| formula | symmetry | functional | result |
|---|---|---|---|
| SbTiZn | No. 129 | r2SCAN | unscreened plasma energy of free electrons 2.83 eV; least unscreened plasma energy over polarisations 2.50 eV; lowest plasmon 16.25 eV; sunlight absorbed by an opaque piece 52 %; daylight through a 10 nm film 26 %; width of hyperbolic range 0.00 eV |
| B2DyFe2 | No. 139 | r2SCAN | unscreened plasma energy of free electrons 3.60 eV; least unscreened plasma energy over polarisations 3.35 eV; lowest plasmon 15.58 eV; sunlight absorbed by an opaque piece 47 %; daylight through a 10 nm film 25 %; width of hyperbolic range 0.00 eV |
| O9RhSr3Ti2 | No. 123 | r2SCAN | unscreened plasma energy of free electrons 2.08 eV; least unscreened plasma energy over polarisations 0.03 eV; lowest plasmon 0.98 eV; width of clear window above plasmon 0.48 eV; sunlight absorbed by an opaque piece 77 %; daylight through a 10 nm film 80 % |
| AgScSn | No. 189 | r2SCAN | unscreened plasma energy of free electrons 1.58 eV; least unscreened plasma energy over polarisations 1.31 eV; lowest plasmon 12.97 eV; sunlight absorbed by an opaque piece 48 %; daylight through a 10 nm film 23 %; width of hyperbolic range 0.00 eV |
| Cu2Ge2HfSc | No. 156 | r2SCAN | unscreened plasma energy of free electrons 3.05 eV; least unscreened plasma energy over polarisations 2.49 eV; lowest plasmon 16.51 eV; sunlight absorbed by an opaque piece 49 %; daylight through a 10 nm film 22 %; width of hyperbolic range 0.00 eV |
| Ga2Ir2Y | No. 139 | r2SCAN | unscreened plasma energy of free electrons 4.81 eV; least unscreened plasma energy over polarisations 4.13 eV; lowest plasmon 14.74 eV; sunlight absorbed by an opaque piece 46 %; daylight through a 10 nm film 25 %; width of hyperbolic range 0.00 eV |
| CsZn3F9 | P6/mmm | r2SCAN | unscreened plasma energy of free electrons 2.63 eV; least unscreened plasma energy over polarisations 2.37 eV; lowest plasmon 2.61 eV; width of clear window above plasmon 6.25 eV; plasmonic quality −ε1/ε2 at 633 nm 0.45; sunlight absorbed by an opaque piece 51 % |
| Ir4Rh5Zn | No. 123 | r2SCAN | unscreened plasma energy of free electrons 6.94 eV; least unscreened plasma energy over polarisations 5.06 eV; plasmonic quality −ε1/ε2 at 633 nm 0.68; sunlight absorbed by an opaque piece 20 %; daylight through a 10 nm film 10 %; width of hyperbolic range 0.00 eV |
| In4SrY3 | No. 123 | r2SCAN | unscreened plasma energy of free electrons 4.04 eV; lowest plasmon 11.98 eV; plasmonic quality −ε1/ε2 at 633 nm 0.01; sunlight absorbed by an opaque piece 41 %; daylight through a 10 nm film 17 %; width of hyperbolic range 0.00 eV |
| Ge2Ni2Pr | No. 139 | r2SCAN | unscreened plasma energy of free electrons 4.78 eV; least unscreened plasma energy over polarisations 4.37 eV; lowest plasmon 16.01 eV; sunlight absorbed by an opaque piece 47 %; daylight through a 10 nm film 40 %; width of hyperbolic range 0.00 eV |
| Nb8RhTa2 | No. 12 | r2SCAN | unscreened plasma energy of free electrons 5.04 eV; least unscreened plasma energy over polarisations 4.75 eV; lowest plasmon 13.48 eV; plasmonic quality −ε1/ε2 at 633 nm 0.47; sunlight absorbed by an opaque piece 30 %; daylight through a 10 nm film 19 % |
| Ag6BaY5 | No. 65 | r2SCAN | unscreened plasma energy of free electrons 3.85 eV; least unscreened plasma energy over polarisations 3.70 eV; lowest plasmon 10.94 eV; plasmonic quality −ε1/ε2 at 633 nm 0.42; sunlight absorbed by an opaque piece 40 %; daylight through a 10 nm film 52 % |
| HfSb2Sr | No. 166 | r²SCAN+rVV10 | unscreened plasma energy of free electrons 2.34 eV; least unscreened plasma energy over polarisations 1.93 eV; lowest plasmon 14.50 eV; plasmonic quality −ε1/ε2 at 633 nm 0.01; sunlight absorbed by an opaque piece 58 %; daylight through a 10 nm film 48 % |
| Mn5RuV4 | No. 123 | r2SCAN | unscreened plasma energy of free electrons 3.57 eV; least unscreened plasma energy over polarisations 2.93 eV; lowest plasmon 15.32 eV; sunlight absorbed by an opaque piece 45 %; daylight through a 10 nm film 19 %; width of hyperbolic range 0.00 eV |
| AgAuBaMg2 | No. 107 | r2SCAN | unscreened plasma energy of free electrons 4.65 eV; least unscreened plasma energy over polarisations 4.12 eV; lowest plasmon 4.23 eV; width of clear window above plasmon 0.00 eV; plasmonic quality −ε1/ε2 at 633 nm 1.1; sunlight absorbed by an opaque piece 26 % |
| A15 PdV3 | - | r2SCAN | unscreened plasma energy of free electrons 2.46 eV; lowest plasmon 10.50 eV; plasmonic quality −ε1/ε2 at 633 nm 0.31; sunlight absorbed by an opaque piece 33 %; daylight through a 10 nm film 13 %; mean interband ε2 from 800 to 2500 nm 67 |
| B3Ir3Pt | No. 148 | r2SCAN | unscreened plasma energy of free electrons 3.47 eV; least unscreened plasma energy over polarisations 2.33 eV; plasmonic quality −ε1/ε2 at 633 nm 0.16; sunlight absorbed by an opaque piece 40 %; daylight through a 10 nm film 25 %; width of hyperbolic range 0.00 eV |
| AuC2GaV4 | No. 187 | r2SCAN | unscreened plasma energy of free electrons 3.29 eV; least unscreened plasma energy over polarisations 2.16 eV; lowest plasmon 13.06 eV; sunlight absorbed by an opaque piece 42 %; daylight through a 10 nm film 20 %; width of hyperbolic range 0.00 eV |
| CaLa2N2 | No. 71 | r2SCAN | unscreened plasma energy of free electrons 2.84 eV; least unscreened plasma energy over polarisations 1.15 eV; lowest plasmon 10.95 eV; sunlight absorbed by an opaque piece 67 %; daylight through a 10 nm film 71 %; width of hyperbolic range 0.19 eV |
| B6Ta5 | No. 65 | r2SCAN | unscreened plasma energy of free electrons 5.28 eV; least unscreened plasma energy over polarisations 5.06 eV; lowest plasmon 23.72 eV; plasmonic quality −ε1/ε2 at 633 nm 0.09; sunlight absorbed by an opaque piece 40 %; daylight through a 10 nm film 24 % |
| SiYZn11 | No. 12 | r2SCAN | unscreened plasma energy of free electrons 5.26 eV; least unscreened plasma energy over polarisations 4.64 eV; lowest plasmon 13.25 eV; plasmonic quality −ε1/ε2 at 633 nm 0.25; sunlight absorbed by an opaque piece 30 %; daylight through a 10 nm film 9 % |
| CaGaSn | No. 194 | r2SCAN | unscreened plasma energy of free electrons 1.70 eV; least unscreened plasma energy over polarisations 1.59 eV; lowest plasmon 12.65 eV; sunlight absorbed by an opaque piece 47 %; daylight through a 10 nm film 14 %; width of hyperbolic range 0.00 eV |
| Ga2InTe4 | No. 111 | r²SCAN+rVV10 | unscreened plasma energy of free electrons 3.17 eV; least unscreened plasma energy over polarisations 2.25 eV; lowest plasmon 1.08 eV; width of clear window above plasmon 0.02 eV; sunlight absorbed by an opaque piece 67 %; daylight through a 10 nm film 54 % |
| CoGaNSr2 | No. 123 | r2SCAN | unscreened plasma energy of free electrons 2.71 eV; least unscreened plasma energy over polarisations 2.28 eV; lowest plasmon 10.29 eV; sunlight absorbed by an opaque piece 49 %; daylight through a 10 nm film 40 %; width of hyperbolic range 0.00 eV |